Simulation summary

PBE+D3(BJ) gives ordered Hf0.5Zr0.5Cl4 [P2, monoclinic] (under biaxial strain of -1% in the (100) plane) (remark: doubtful) an average electron effective mass of 5.52 m₀.

PBE gives ScGaAlN3 [Cmcm, orthorhombic] an average electron effective mass of 0.46 m₀.

PBE+D3(BJ) predicts that B6N5P [P-6m2, hexagonal] has an average electron effective mass of 0.10 m₀.

LDA gives SnGeS2 [Pmn21] (+3% shear strain between [001] and [010]) (remark: doubtful: the k-points may have missed a band edge, or a crossing of bands) an average electron effective mass of 0.24 m₀.

WC gives Li4PCl [R-3m] an average electron effective mass of 0.32 m₀.

r²SCAN gives CaTiO3 [Pm-3m, cubic] (in the PbTiO3 lattice) an average electron effective mass of 0.63 m₀.

WC predicts that rutile HfO2 [P42/mnm] has an average electron effective mass of 0.71 m₀.

PBEsol gives HfSnSi2O8 [I-4m2, tetragonal] an average electron effective mass of 0.42 m₀.

PBE predicts that a sheet of WS2 (+1% biaxial strain in its plane) has an average electron effective mass of 0.29 m₀.

PBE gives a free-standing 2D crystal of Sn2NBr (uniaxial strain of -0.8% in the sheet plane, transverse to the shortest primitive vector) (remark: doubtful) an average electron effective mass of 0.25 m₀.

PBE predicts that Ga3Al3As2Sb4 [Cm] (-1.6% biaxial strain in the (100) plane) (remark: doubtful: the gap is so narrow that the bands may be inverted) has an average electron effective mass of 0.12 m₀.

PBEsol predicts that sillimanite (Al2SiO5) (under biaxial strain of +3% in the (100) plane) has an average electron effective mass of 0.40 m₀.

GLLB-SC predicts that GaAl3P3As [Cm] (+1% biaxial strain in the (001) plane) has an average electron effective mass of 0.40 m₀.

PBE predicts that Cd3MgSn2O8 [Pm] has an average electron effective mass of 0.18 m₀.

PBE+D3(BJ) gives W2Mo2S7Se [Pm] (-3% uniaxial strain along [010], other dimensions held) (remark: doubtful) an average electron effective mass of 0.55 m₀.

PBE predicts that RbGaSiO4 [P6_3, hexagonal] has an average electron effective mass of 0.45 m₀.